Computed values

With HSE06 on r2SCAN geometries, we obtain for an O atom (neighbours Ga at 1.84 Å (which has 4 O), In at 2.17 Å (6 O), In at 2.19 Å (3 O); 2.91 Å from the defect) at an O vacancy holding one H (charge 0; as H on metal; the missing O was bonded to 2 In and 1 Zn; nearest metals In at 2.1 Å, Zn at 2.2 Å, In at 2.4 Å, Ga at 3.1 Å and Ga at 3.8 Å) in reduced-density amorphous InGaZnO$_4$ (ρ = 4.75 g cm⁻³) (remark: a learned potential made the glass; it may ionize in a larger cell; this form is never the stable one in HSE06) a net s spin on the atom (in its PAW sphere) of 0.014 electrons and a net p spin on the atom (in its PAW sphere) of 0.039 electrons.
With LAK on r2SCAN geometries, we obtain for a Ga atom (neighbours O at 1.86, 1.92, 1.92, 1.94 and 2.03 Å; nearest metal Ga at 2.83 Å; 7.41 Å from the defect) at an O vacancy (charge +1; the missing O was bonded to 4 Ga; nearest metals Ga at 1.8 Å, Ga at 2.0 Å, Ga at 2.2 Å, Ga at 2.4 Å and Ga at 3.0 Å) in amorphous ternary oxide containing gallium and zinc in a mole ratio of 5 to 1 (remark: a learned potential made the glass; this form is never the stable one in HSE06) a net s spin on the atom (in its PAW sphere) of 0.003 electrons, a net p spin on the atom (in its PAW sphere) of 0.002 electrons and a net d spin on the atom (in its PAW sphere) of 0.001 electrons.
With r2SCAN, we obtain for an H atom (neighbours Zn at 1.59 Å (which has 3 O), Zn at 1.73 Å (4 O), Ga at 2.13 Å (3 O); nearest O at 2.43 and 2.59 Å) at an O vacancy with one H 2.3 Å away (charge 0; as H on metal; the missing O was bonded to 1 Ga and 2 Zn; the metals nearest to the vacant site are Ga at 1.7 Å, Zn at 1.8 Å, Zn at 2.2 Å, Zn at 2.6 Å and Ga at 3.2 Å) in amorphous multicomponent oxide with In, Ga and Zn cations in a mole ratio of 1:3:6 (remark: a learned potential made the glass; this form is never the stable one in HSE06) a net s spin on the atom (in its PAW sphere) of 0.054 electrons.